Calculated properties

Within DFT-r2SCAN, tetragonal Ni-Ir compound NiIr4 (space group No. 87) is found to have a colour CIELAB (L*) of 90, a colour CIELAB (a*) of 0.00, a colour CIELAB (b*) of 1 and a colour CIELAB (C*) of 1.
Within DFT-r2SCAN, LaScAs2 (space group R-3m) is found to have a volume of 24.9 Å³/atom.
Within DFT-HSE06, Co8PdS8 (space group Fm-3m) is found to have a sizes of the largest moments within atomic spheres (Co) of 1.88 μB and a sizes of the largest moments within atomic spheres (S) of 0.13 μB.
Within r2SCAN+rVV10, monoclinic AgAsSe3F6 (space group No. 12) is found to have a field gradient Vzz (As) of -0.96 ×10²¹ V/m², a field gradient's asymmetry (As) of 0.32, a quadrupole coupling size (As) of 7.25 MHz and a highest NQR line (As) of 3.69 MHz.
Within DFT-r2SCAN, monoclinic Pb2Tl2TeO6 (space group No. 12) is found to have an electron effective mass of 0.70 m_e.
Within DFT-r2SCAN, monoclinic magnesium palladium telluride (MgPd8Te2) (space group No. 12) is found to have a nearest neighbours (Pd–Te) of 2.60 Å and a nearest neighbours (Mg–Pd) of 2.73 Å.
rhombohedral Na2HF (space group No. 166) was studied in DFT-r2SCAN, where its mean Bader basin volume (Na) equals 8.7 Å³, its mean Bader basin volume (H) equals 16.5 Å³ and its mean Bader basin volume (F) equals 17.3 Å³.
Within r2SCAN+rVV10, triclinic cesium neptunium tin bromide (CsNpSn2Br8) (space group No. 2) is found to have an electron mass (at 4° from [1−10]) of 32 m_e.
hexagonal Zr-Pd-Zn compound ZrPdZn (space group No. 194) was studied in DFT-r2SCAN, where its interband ε2 (3 eV) equals 12 and its interband ε2 (5 eV) equals 8.4.
Within DFT-r2SCAN, cubic strontium yttrium palladium oxide (Sr2YPdO6) (space group No. 225) is found to have a plasma frequency of 1.82 eV, a rms Fermi velocity of 2.10 ×10⁵ m/s, a resistivity times mean free path of 32.5 ×10⁻¹⁶ Ω m² and a spin polarisation of current of -100 %.
rhombohedral Ni-Zn-Al compound Ni6ZnAl8 (space group No. 148) was studied in DFT-r2SCAN, where its field gradient Vzz (Ni) equals 0.92 ×10²¹ V/m², its field gradient's asymmetry (Ni) equals 0.19, its quadrupole coupling size (Ni) equals 3.60 MHz, its highest NQR line (Ni) equals 1.81 MHz, its field gradient Vzz (Zn) equals 8.50 ×10²¹ V/m² and its field gradient's asymmetry (Zn) equals 0.00.
monoclinic C4H11N2O6P (space group No. 4) was studied in r2SCAN+rVV10, where its electron density of states mass equals 5.1 m_e, its effective density of conduction states at 300 K equals 2.9e+20 per cm³, its distance to the next conduction band equals 0.07 eV, its hole mass equals 7.9 m_e, its hole density of states mass equals 5.3 m_e and its effective density of valence states at 300 K equals 3e+20 per cm³.
monoclinic Sr-Ca-Au compound Sr3Ca7Au4 (space group No. 12) was studied in DFT-r2SCAN, where its states at the Fermi level per eV per atom of its element (Sr 4d) equals 0.74, its states at the Fermi level per eV per atom of its element (Ca 3d) equals 0.66 and its states at the Fermi level per eV per atom of its element (Au 5d) equals 0.036.
cubic Rh-Cu-Zn-Ga compound RhCuZnGa (space group No. 216) was studied in DFT-r2SCAN, where its states at the Fermi level per eV per atom of its element (Rh 4d) equals 0.64, its states at the Fermi level per eV per atom of its element (Cu 3d) equals 0.12, its states at the Fermi level per eV per atom of its element (Zn 3d) equals 0.012, its states at the Fermi level per eV per atom of its element (Ga 4s) equals 0.060 and its states at the Fermi level per eV per atom of its element (Ga 4p) equals 0.44.
Within DFT-HSE06, C14H8AgN3O3 (space group P-1) is found to have a calculated band gap of 2.84 eV.
ScTaCo4 (space group F-43m) was studied in DFT-r2SCAN, where its plasma frequency equals 3.02 eV, its rms Fermi velocity equals 2.77 ×10⁵ m/s, its resistivity times mean free path equals 16.2 ×10⁻¹⁶ Ω m² and its spin polarisation of current equals 41 %.